DFT results

Within DFT-r2SCAN, Al substituting for Ti at the (131) twin boundary in C54 TiSi2 (one solute atom per 0.73 nm², with a the shortest axis and c the longest) (remark: not checked against measurements) is found to have an E_seg at the most stable segregation site, relative to a substitutional site in bulk TiSi₂ (negative if bound) of -0.56 eV.